DFT results

compound  system  theory  ⁶⁹Ga quadrupole coupling constant [MHz]  N↑ − N↓ in the atom's Voronoi cell [electrons]
GaN  indium substituting for gallium paired with iron substituting for gallium, charge 0, spin 5/2, about Cs symmetry, nucleus: Ga with 4 N at 1.94 to 1.95 Å, 3.17 Å from the atom with the most spin, mean of 2 alike  DD-PBE0 on HSE06 geometries  -2.15  0.009